Q: What does rev-vdW-DF2 give for RuH(PF2)2(PF3)2 on the (0001) surface of ruthenium (remark: this method missed its lab check; a bond is so stretched that an adsorbate may be little more than its pieces; some starts fell apart, so it may be short-lived)?
A: The formation energy taking Ru(s), HF(g), PH3(g) and H2(g) as the reference states is -10.99 eV.

Task: estimate the optB88-vdW//rev-vdW-DF2 result for PO on the (110) surface of molybdenum (remark: the same calculation in rev-vdW-DF2 missed its lab check).
Answer: formation energy taking H2O(g), PH3(g) and H2(g) as reference states -2.51 eV